Task: estimate the DFT-PBEsol result for wurtzite SiGe (space group P6$_{3}$mc, hexagonal) (-2.4% isotropic strain within the (11-20) plane).
Answer: lowest zone-centre optic mode frequency (negative when imaginary) 54.15 1/cm

Q: What does PET-OMAD-S (machine-learned potential) give for RbKBrI (space group P4/mmm)?
A: The lowest zone-centre optic mode frequency (negative when imaginary) is 27.01 1/cm.